6-atom Al cluster on θ-TaN(0001) terminated by one monolayer of NH in the next N positions, energetically preferred flat adsorption geometry; DFT (PBEsol) (remark: the flat form may be barely stable, or a saddle; an idealized termination); shortest Al-Al distance within the cluster 2.96 Å; shortest distance to a surface N atom 1.98 Å; net Bader charge on the cluster 6.10 e; adhesion energy against the free cluster frozen in this shape (positive if bound) 7.51 eV